Computed values

We ran r²SCAN+rVV10 with HSE06 band edges on a KTaO₃ (110) (Pm3̄m)/InN (112̄0) (P6₃mc) junction and found that its Ev(KTaO₃) - Ev(InN) is -1.44 eV and its Ec(KTaO₃) - Ec(InN) is 1.30 eV. We ran r²SCAN+rVV10 with HSE06 band edges on a TiO₂ (110) (P4₂/mnm)/CdCN₂ (011̄2) (R3̄m) junction and found that its Ev(TiO₂) - Ev(CdCN₂) is -1.34 eV and its Ec(TiO₂) - Ec(CdCN₂) is -1.56 eV. When a NaBr (100) (Fm3̄m)/CsCl (110) (Pm3̄m) junction, lattice match 2 is calculated with r²SCAN+rVV10 with HSE06 band edges, the Ev(NaBr) - Ev(CsCl) is 0.355 eV and the Ec(NaBr) - Ec(CsCl) is -0.895 eV. We ran r²SCAN+rVV10 with HSE06 band edges on a La₂Si₂O₇ (100) (P2₁/c)/LaBr₃ (112̄0) (P6₃/m) junction and found that its Ev(La₂Si₂O₇) - Ev(LaBr₃) is 0.379 eV and its Ec(La₂Si₂O₇) - Ec(LaBr₃) is 2.92 eV. We ran r²SCAN+rVV10 with HSE06 band edges on a CaO (100) (Fm3̄m)/Th₃N₄ (011̄5) (R3̄m) junction and found that its Ev(CaO) - Ev(Th₃N₄) is -2.27 eV and its Ec(CaO) - Ec(Th₃N₄) is 0.803 eV. We ran r²SCAN+rVV10 with HSE06 band edges on a BaO (100) (Fm3̄m)/Si (100) (Fd3̄m) junction and found that its Ev(BaO) - Ev(Si) is -2.38 eV and its Ec(BaO) - Ec(Si) is -0.273 eV. When a KF (100) (Fm3̄m)/Sc₂S₃ (001) (Fddd) junction is calculated with r²SCAN+rVV10 with HSE06 band edges, the Ev(KF) - Ev(Sc₂S₃) is -4.29 eV and the Ec(KF) - Ec(Sc₂S₃) is 2.18 eV. When a CdSe (110) (F4̄3m)/As₂Se₃ (010) (P2₁/c) junction is calculated with r²SCAN+rVV10 with HSE06 band edges, the Ev(CdSe) - Ev(As₂Se₃) is -0.0807 eV and the Ec(CdSe) - Ec(As₂Se₃) is -0.655 eV. We ran r²SCAN+rVV10 with HSE06 band edges on a ZnSe (110) (F4̄3m)/KHoS₂ (101̄4) (R3̄m) junction (remark: 4f levels left out) and found that its Ev(ZnSe) - Ev(KHoS₂) is 0.470 eV and its Ec(ZnSe) - Ec(KHoS₂) is -0.368 eV. When a KBr (100) (Fm3̄m)/Ca₄As₂O (001) (I4/mmm) junction is calculated with r²SCAN+rVV10 with HSE06 band edges, the Ev(KBr) - Ev(Ca₄As₂O) is -3.22 eV and the Ec(KBr) - Ec(Ca₄As₂O) is 0.433 eV. We ran r²SCAN+rVV10 with HSE06 band edges on Pc Ag2ZnSiS4(010) on I4/mmm SnF4(001) and found that its Ev(Ag₂ZnSiS₄) - Ev(SnF₄) is 4.86 eV and its Ec(Ag₂ZnSiS₄) - Ec(SnF₄) is 2.30 eV. When a ZnS (110) (F4̄3m)/BAs (110) (F4̄3m) junction is calculated with r²SCAN+rVV10 with HSE06 band edges, the Ev(ZnS) - Ev(BAs) is -1.63 eV and the Ec(ZnS) - Ec(BAs) is 0.0161 eV. We ran r²SCAN+rVV10 with HSE06 band edges on a ThO₂ (111) (Fm3̄m)/HfO₂ (100) (P4₂/nmc) junction and found that its Ev(ThO₂) - Ev(HfO₂) is 0.0512 eV and its Ec(ThO₂) - Ec(HfO₂) is -0.222 eV. When a RbAu (110) (Pm3̄m)/CdS (112̄0) (P6₃mc) junction is calculated with r²SCAN+rVV10 with HSE06 band edges, the Ev(RbAu) - Ev(CdS) is 1.50 eV and the Ec(RbAu) - Ec(CdS) is -0.514 eV. We ran r²SCAN+rVV10 with HSE06 band edges on a BaNiO₃ (112̄0) (P6₃/mmc)/CdTe (110) (F4̄3m) junction and found that its Ev(BaNiO₃) - Ev(CdTe) is -1.35 eV and its Ec(BaNiO₃) - Ec(CdTe) is 0.551 eV. We ran r²SCAN+rVV10 with HSE06 band edges on a SrSnO₃ (010) (Pnma)/InP (100) (F4̄3m) junction, lattice match 2 and found that its Ev(SrSnO₃) - Ev(InP) is -1.87 eV and its Ec(SrSnO₃) - Ec(InP) is 0.321 eV. When a RbCl (110) (Fm3̄m)/RbLaO₂ (101̄4) (R3̄m) junction is calculated with r²SCAN+rVV10 with HSE06 band edges, the Ev(RbCl) - Ev(RbLaO₂) is -2.09 eV and the Ec(RbCl) - Ec(RbLaO₂) is -0.548 eV. We ran r²SCAN+rVV10 with HSE06 band edges on a SrF₂ (111) (Fm3̄m)/Ba₂NF (011̄2) (R3̄m) junction, lattice match 2 and found that its Ev(SrF₂) - Ev(Ba₂NF) is -7.73 eV and its Ec(SrF₂) - Ec(Ba₂NF) is -0.501 eV. We ran r²SCAN+rVV10 with HSE06 band edges on C2/m Ga2O3(100) on P63mc InN(11-20) and found that its Ev(Ga₂O₃) - Ev(InN) is -1.85 eV and its Ec(Ga₂O₃) - Ec(InN) is 1.64 eV. In the lab, the interface of Ga2O3 with InN shows a valence band offset of 0.55 eV (InN's edge is the higher, InN film on beta-Ga2O3, some interfacial oxygen likely, XPS) and a conduction band offset of 3.35 eV (Ga2O3's edge is the higher, InN film on beta-Ga2O3, derived from valence offset with InN gap taken as 0.7 eV, XPS and REELS gap). When a CaSO₄ (010) (Cmcm)/KAlF₄ (001) (P4/mbm) junction is calculated with r²SCAN+rVV10 with HSE06 band edges, the Ev(CaSO₄) - Ev(KAlF₄) is -0.306 eV and the Ec(CaSO₄) - Ec(KAlF₄) is -1.79 eV. When a Si₃N₄ (101̄0) (P31c)/K₂Se (110) (Fm3̄m) junction is calculated with r²SCAN+rVV10 with HSE06 band edges, the Ev(Si₃N₄) - Ev(K₂Se) is 0.522 eV and the Ec(Si₃N₄) - Ec(K₂Se) is 3.70 eV. We ran r²SCAN+rVV10 with HSE06 band edges on an In₄Se₃ (010) (Pnnm)/CsGeI₃ (112̄0) (R3m) junction and found that its Ev(In₄Se₃) - Ev(CsGeI₃) is 0.645 eV and its Ec(In₄Se₃) - Ec(CsGeI₃) is 0.200 eV. When a Li₂S (111) (Fm3̄m)/Si (111) (Fd3̄m) junction, lattice match 2 is calculated with r²SCAN+rVV10 with HSE06 band edges, the Ev(Li₂S) - Ev(Si) is -1.64 eV and the Ec(Li₂S) - Ec(Si) is 1.57 eV. When Fm-3m SrSe(100) on I4/mcm SrS2(112), fit 2 is calculated with r²SCAN+rVV10 with HSE06 band edges, the Ev(SrSe) - Ev(SrS₂) is -0.539 eV and the Ec(SrSe) - Ec(SrS₂) is 0.0254 eV. When Fm-3m LiCl(100) on I23 Bi12GeO20(100) is calculated with r²SCAN+rVV10 with HSE06 band edges, the Ev(LiCl) - Ev(Bi₁₂GeO₂₀) is -1.08 eV and the Ec(LiCl) - Ec(Bi₁₂GeO₂₀) is 3.44 eV. We ran r²SCAN+rVV10 with HSE06 band edges on a CaS (100) (Fm3̄m)/LaBr₃ (101̄0) (P6₃/m) junction, lattice match 2 and found that its Ev(CaS) - Ev(LaBr₃) is 2.34 eV and its Ec(CaS) - Ec(LaBr₃) is 1.33 eV. When an AlN (112̄0) (P6₃mc)/AlInN₂ (010) (Pmc2₁) [wurtzite (10-10)] junction is calculated with r²SCAN+rVV10 with HSE06 band edges, the Ev(AlN) - Ev(AlInN₂) is -0.929 eV and the Ec(AlN) - Ec(AlInN₂) is 2.20 eV. We ran r²SCAN+rVV10 with HSE06 band edges on a MgO (100) (Fm3̄m)/PbTe (100) (Fm3̄m) junction and found that its Ev(MgO) - Ev(PbTe) is -1.92 eV and its Ec(MgO) - Ec(PbTe) is 4.38 eV. We ran r²SCAN+rVV10 with HSE06 band edges on a CaSe (100) (Fm3̄m)/ZrOS (100) (P2₁3) junction and found that its Ev(CaSe) - Ev(ZrOS) is 0.882 eV and its Ec(CaSe) - Ec(ZrOS) is 0.247 eV. We ran r²SCAN+rVV10 with HSE06 band edges on an Al₂O₃ (0001) (R3̄c)/CsF (110) (Fm3̄m) junction and found that its Ev(Al₂O₃) - Ev(CsF) is 1.03 eV and its Ec(Al₂O₃) - Ec(CsF) is 1.88 eV. When a Cr₂O₃ (011̄2) (R3̄c)/GaN (112̄0) (P6₃mc) junction is calculated with r²SCAN+rVV10 with HSE06 band edges, the Ev(Cr₂O₃) - Ev(GaN) is -0.510 eV and the Ec(Cr₂O₃) - Ec(GaN) is 0.835 eV. When a ZnS (110) (F4̄3m)/Lu₂O₃ (110) (Ia3̄) junction is calculated with r²SCAN+rVV10 with HSE06 band edges, the Ev(ZnS) - Ev(Lu₂O₃) is 1.90 eV and the Ec(ZnS) - Ec(Lu₂O₃) is -0.417 eV.